According to r2SCAN+rVV10, neutral interstitial carbon in Ti2AlSn (space group P4/mmm, no. 123) (supercell of 32 atoms) has a density of states within about 0.4 eV of the Fermi level of 0.655 states/eV per atom.
At the MS0 level, a zinc dopant on a magnesium site (next to 4 Ag and 2 Mg) in Sr2Mg3Ag2 (space group C2/m, no. 12) (substituted fraction x = 1/12) shows a density of states within about 0.4 eV of the Fermi level of 0.522 states/eV per atom.
According to PBEsol, a neutral magnesium-on-molybdenum antisite in MgMoF6 (space group R-3, no. 148) (supercell of 32 atoms) has a density of states within about 0.4 eV of the Fermi level of 0.331 states/eV per atom, a spin polarisation near the Fermi level of 98.61 %, a net spin moment of the cell of 4 μB and a largest spin moment on one atom of 0.796 μB.
At the rMS-RPBEl level, a 2D form of Hf2Ti2VSe10 shows a density of states within about 0.4 eV of the Fermi level of 0.261 states/eV per atom, a spin polarisation near the Fermi level of 50.61 % and a largest spin moment on one atom of 1.367 μB.
At the r2SCAN+SOC level, Pt3Al (space group I4/mcm) shows a density of states within about 0.4 eV of the Fermi level of 0.499 states/eV per atom.
According to r2SCAN+SOC, HfTa3Sb4 (space group R3) has a density of states within about 0.4 eV of the Fermi level of 0.570 states/eV per atom and an energy of mixing from HfSb and TaSb in the P213 structure of 0.542 meV/atom.
At the PBEsol level, MgPd2Ga (space group P4/mmm, no. 123) shows a density of states within about 0.4 eV of the Fermi level of 0.407 states/eV per atom.
According to SCAN+rVV10, a tungsten dopant on a vanadium site in VRuGa (space group I4mm, no. 107) (substituted fraction x = 1/9) has a density of states within about 0.4 eV of the Fermi level of 0.557 states/eV per atom.